Calculated properties

formula & symmetry & case & theory & volume [Å³ per atom] \\
\hline
Ti₅Nb₂N₇ & C2/m & ordered, space group C2/m, 38% unlike pairs & DFT-PBE & 10 \\
MoRe2O9 & P4/mmm & - & MACE-MPA-0 (machine-learned potential) & 14 \\
Y2Sc2AlInN6 & P2/m & -3% biaxial strain in the (001) plane & DFT-PBEsol & 12 \\
GaBAs2 & P-4m2 & - & DFT-r2SCAN & 18 \\
Ga₂NAs & P4̄m2 & - & SCAN & 16 \\
LiFe₂Ni₃O₈ & R3m & - & PBE+U & 10 \\
AlIn₃P₄ & Cm & - & PET-OMat-S (machine-learned potential) & 25 \\
Hf₇ZrC₈ & C2/m & - & DFT-PBE & 13 \\